First-principles data

## GeO (germanium(II) oxide) (P4/nmm)
HSE06@PBE results
computed smallest direct gap: 2.708 eV